Computed values

niobium iron silicide (NbFe2Si) in Fm-3m, #225 was studied in PBEsol+SOC, where its net magnetic moment μ equals 0.24 μB per atom.
lanthanum chromium hydride (LaCrH6) in R-3m, #166 was studied in r2SCAN+rVV10 (remark: not the ground state), where its net magnetic moment μ equals 0.38 μB per atom.
Within PBEsol+SOC, intermetallic ScMnAu2 in P4/mmm, #123 (with the lattice vectors of ScMnPt2) is found to have a net magnetic moment μ of 0.61 μB per atom.
manganese iron selenide (MnFeSe2) in P-4m2, #115 (uniaxial [001] strain of +1.5%) was studied in HSE06+D3(BJ), where its net magnetic moment μ equals 1.75 μB per atom.
Within HSE06 hybrid DFT, C6Mn2N6Ru in P-31m, #162 is found to have a net magnetic moment μ of 0.00 μB per atom.
intermetallic Ta4FeCu3 in Pmmm, #47 was studied in r2SCAN meta-GGA, where its net magnetic moment μ equals 0.15 μB per atom.
Within r2SCAN meta-GGA, S5TeVW2 in P3m1, #156 is found to have a net magnetic moment μ of 0.10 μB per atom.
iron cobalt boride (FeCo3B4) in Pmm2, #25 was studied in TM, where its net magnetic moment μ equals 0.06 μB per atom.